HSE06 ΔSCF on r2SCAN+rVV10 geometries run on NH2- and NH-covered beta-phase Si3N4(0001) (6.0 and 6.0 per nm², respectively), O atom (in a molecule with no bond to the surface; bonded to C; accepting an H bond from N) of intact adsorbed tBuCOOH, coverage = 0.67/nm2 (remark: not checked against measurements) finished: core-level O 1s binding-energy shift (relative to O bonded to C in gaseous tBuCOOH) = -2.23 eV
HSE06 ΔSCF on r2SCAN geometries run on hexagonal La2O3 [P-3m1], Cu on La's site, charge 0, atom: O with 1 Cu at 1.90 Å and 5 La at 2.67 to 3.25 Å, 1.9 Å from the defect (remark: such values missed their lab check) finished: O 1s BE shift referenced to the same crystallographic site in the pristine host = 0.69 eV, O 1s core-level binding energy shift relative to the average over O sites in the perfect crystal = 0.42 eV
r2SCAN ΔSCF run on a-In-Zn-O (cation ratio In:Zn = 1:3), O atom (neighbours Zn at 1.89 Å (which has 3 O), Zn at 2.07 Å (4 O), In at 2.17 Å (6 O), In at 2.26 Å (5 O); 2.56 Å from the defect) at an O vacancy (charge +2; the missing O was bonded to 1 In and 3 Zn; nearest metals Zn at 2.2 Å, Zn at 2.2 Å, In at 2.6 Å, Zn at 2.6 Å and Zn at 3.5 Å) (remark: not checked against measurements; a learned potential made the glass; without the cell's charged background, about 0.2 eV higher per unit of positive charge) finished: O 1s XPS binding energy shift vs. the mean over O atoms in the defect-free film = 0.51 eV
r2SCAN ΔSCF run on a-Ga-Zn-O (cation ratio Ga:Zn = 5:1), O atom (neighbours Ga at 1.85 Å (which has 4 O), Ga at 1.94 Å (5 O), Zn at 2.08 Å (4 O); 2.45 Å from the defect) at interstitial H (charge -1; as H on metal; nearest metals Ga at 1.6 Å, Zn at 1.9 Å, Ga at 3.0 Å, Ga at 3.2 Å and Ga at 3.2 Å) (remark: not checked against measurements; a learned potential made the glass; usually not the lowest form at this charge; without the cell's charged background, about 0.2 eV higher per unit of positive charge) finished: O 1s XPS binding energy shift vs. the mean over O atoms in the defect-free film = -0.63 eV
HSE06 ΔSCF on r2SCAN+rVV10 geometries run on bare wurtzite ZnO(10-10) surface, O atom (in C2H3O2; bonded to C, and to Zn of the surface; one of 2 alike) of reacted acetic acid (split into C2H3O2 (on Zn) and H (on O)), coverage = 0.75/nm2 (remark: not checked against measurements; other products may be lower) finished: O 1s binding energy shift relative to O bonded to C in gas-phase AcOH = -1.24 eV
PBEsol ΔSCF on HSE06 geometries run on La-doped HfO2/SiO2 on Si(001), O atom (bonded to 1 B at 1.35 Å and 1 Si at 1.67 Å with an angle of 136°; bonded to the added B; 0.3 Å into the Si from the Si/SiO2 interface at the channel's lower face) at a Si dangling bond (backed by two Si and one O) with B in place of the Si (charge 0; 1.0 Å into the Si from the Si/SiO2 interface at the channel's lower face) in a stack (remark: atoms' shifts narrowly missed their lab check; one small model of the interface) finished: O 1s core-level shift (CLS) referenced to the same atom in the defect-free cell = 0.42 eV, initial-state term of ΔE_B(O 1s) relative to the same atom in the defect-free model = 0.53 eV, final-state term of ΔE_B(O 1s) relative to the same atom in the defect-free model = -0.11 eV
HSE06 ΔSCF on r2SCAN geometries run on 4H-silicon carbide, Si–O defect pair (Si_C–O_C), 4H polytype, charge +2, on the C site with 4 Si at 1.88 to 1.90 Å and the C site with 4 Si at 1.89 Å, atom: O with 3 Si at 1.87 to 1.88 Å, part of the defect (remark: such values missed their lab check) finished: ΔE_B(O 1s) relative to O_C (q = +2) = -0.14 eV
r2SCAN ΔSCF on HSE06 geometries run on non-crystalline Al2O3 layer over a non-crystalline InGaZnO4 underlayer, O atom (bonded to 3 Al at 1.80 to 1.91 Å; 1.9 Å from the defect's centre; 5.2 Å into the amorphous Al2O3 from the interface) at an O vacancy with added 2 F (charge 0; 5.6 Å into the amorphous Al2O3 from the interface) in a stack (remark: atoms' shifts narrowly missed their lab check; one small model of the interface) finished: O 1s BE shift (reference: mean peak position inside the amorphous Al2O3, defect absent) = 0.65 eV